Computed values

Task: estimate the rev-vdW-DF2 result for the band of the antisymmetric C-H stretch of CH2 bonded to two C (mixed with the antisymmetric C-H stretch of CH3 bonded to C; antisymmetric C-H stretch of CH2 bonded to C and Si; one mode per cell) at the reacting site after the step O-H* + Si(nPr)(OMe)3 → O-Si(nPr)(OMe)2* + MeOH on OH-terminated α-cristobalite SiO2(101) with 4.9 single Si-OH groups per nm² (lateral cell size 1.6 nm²) (remark: not checked against measurements; the product may have lower forms).
Answer: I_IR per cell (E ⊥ surface) 1.3 km/mol